Computed values

With transition-state theory on optB88-vdW//r2SCAN+rVV10 (no better than guessing on published processes), we obtain for the initial uptake of HfCl4 after the inhibitor butylphosphonic acid (100 Pa; a full layer wherever it stays) on pristine Cu(111) compared to a-SiO$_2$ with a surface OH density of 4.1 per nm² (at 10 Pa precursor) (remark: r2SCAN+rVV10 missed its lab check on sticking probabilities; first steps on ideal surfaces, not a film's selectivity; one patch of a glass that a learned potential made; the limits are for a further step that takes 1 s or no time; the slab has a lower form; this approach missed its lab check on selectivity; uptake on Cu(111) is rough; uptake on SiO2 may be too high) a lower limit of log10 of the uptake rate on Cu(111) over that on SiO2 (150 °C) of -17.3, a lower limit of log10 of the uptake rate on Cu(111) over that on SiO2 (250 °C) of -17.3, a lower limit of log10 of the uptake rate on Cu(111) over that on SiO2 (350 °C) of -17.2, a upper limit of log10 of the uptake rate on Cu(111) over that on SiO2 (150 °C) of -11.5, a upper limit of log10 of the uptake rate on Cu(111) over that on SiO2 (250 °C) of -10.0 and a upper limit of log10 of the uptake rate on Cu(111) over that on SiO2 (350 °C) of -9.0.